Computed values

Ge3 Ru4 V1 (space group I4/mmm), (100) surface plane, 6.3 Å slab; HSE06; work function 4.7 eV
ScPt4Al3 (space group R-3m), (11-20) surface, 8.6 Å film; HSE06; work function 4.7 eV
Mn1 Mo1 V2 (space group F-43m), (110) surface plane, 8.3 Å slab; HSE06; work function 4.8 eV
Ti4Ni2P3 (space group Amm2), (010) surface, 21.4 Å film; optPBE-vdW (remark: doubtful: the smearing may have much effect on the result); work function 3.9 eV
Ge1 Pd1 Zr1 (space group P21/m), (010) surface plane, 7.9 Å slab; PBEsol; work function 4.3 eV
Al1 Cu3 (space group P63/mmc), (0001) surface plane, 8.4 Å slab; PBEsol; work function 4.8 eV
CaAu4Ag2 (space group I4/mmm), (101) surface, 12.8 Å film; PBEsol; work function 4.7 eV
Ir1 Ni1 Sb2 Sr1, (100) film, around 11 Å in thickness, indices relative to the ordered structure's axes; optB88-vdW; work function 4.1 eV
Ir3 Ti4 V1 (space group I4/mmm), (100) surface plane, 6.5 Å slab; PBEsol; work function 4.5 eV
Cr2 S4 Zr1 (space group C2/m), (001) surface plane, 16.2 Å slab; BEEF-vdW; work function 4.7 eV
Al3 Ti2 Zn1 (space group Cmmm), (100) surface plane, 5.8 Å slab; HSE06; work function 4.1 eV
Ti1 V5 (space group C2/m), (110) surface plane, 3.6 Å slab; r2SCAN; work function 4.0 eV
Sc1 Zr8 (space group P6/mmm), (10-10) surface plane, 14.9 Å slab; PBEsol; work function 4.2 eV
Bi1 Cu1 Zn1 (space group Cmcm), sheet, 1 layer thick; vdW-DF2 (remark: doubtful); work function 4.3 eV
Ni2 Si2 Zr1 (space group I4/mmm), (100) surface plane, 9.3 Å slab; HSE06; work function 4.6 eV
ordered SrMg0.5Zn0.5, (110) film, thickness ≈ 8 Å, In substituted for the outermost Mg; LDA; work function 2.3 eV
Ta1 Zn3 (space group P63/mmc), (0001) surface plane, 6.7 Å slab; vdW-DF3-opt1; work function 4.5 eV
Au1 Cu1 In1 Pt1 (space group I-4m2), (100) surface plane, 9.9 Å slab; LDA; work function 4.7 eV
Fe2Co (space group P-6m2), (11-20) surface, 7.3 Å film; HSEsol (remark: doubtful: the cells may differ in a second way, such as a distortion that only some of them made, so their differences needn't come from the stated change); work function 3.8 eV
Pt1 Ru6 Ta5 (space group Immm), (001) surface plane, 12.7 Å slab; r2SCAN+SOC; work function 4.7 eV
Ca1 Ni1 Si2 (space group P63/mmc), (11-20) surface plane, 9.6 Å slab; r2SCAN; work function 4.0 eV
Al6 Mo1 Nb1 (space group C2/m), (010) surface plane, 5.8 Å slab; PBEsol; work function 4.4 eV
Co1 Nb1 (space group Pnma), (001) surface plane, 5.0 Å slab; LDA; work function 3.9 eV
Al1 Nb5 (space group Cmmm), (010) surface plane, 13.6 Å slab; rev-vdW-DF2; work function 4.9 eV
Ag1 In4 (space group I4/m), (110) surface plane, 9.8 Å slab; PBEsol (remark: doubtful: the cells may differ in a second way, such as a distortion that only some of them made, so their differences needn't come from the stated change); work function 3.9 eV
Pd2 Sc1 Y1, (110) film, thickness ≈ 7 Å, Cu substituted for the outermost Pd; MS-B86bl; work function 3.1 eV
Ag2CuAl (space group P4mm), (110) surface, 6.4 Å film; HSE06 (remark: doubtful); work function 4.3 eV
Al1 Nb1 Ru3 Ti1 (space group Amm2), (010) surface plane, 8.6 Å slab; r2SCAN; work function 4.6 eV
Ba5 Mg1 Sr4 (space group P4/mmm), (110) surface plane, 12.3 Å slab; HSE06; work function 2.4 eV
Ge1 Ni1 Ta1 (space group Pnma), (010) surface plane, 5.6 Å slab; SG4; work function 4.6 eV
Mg1 Rh2 Zn2, (100) film, ~14 Å thick, indexed on the ordered crystal's axes, outermost Zn replaced by Cd; vdW-DF-cx; work function 3.9 eV
ordered Sn0.5Ge0.5Bi2Se4 (space group Cm), sheet, N = 2 layers; vdW-DF2 (remark: doubtful: the k-mesh, or the interpolation on it, may be too coarse); work function 6.2 eV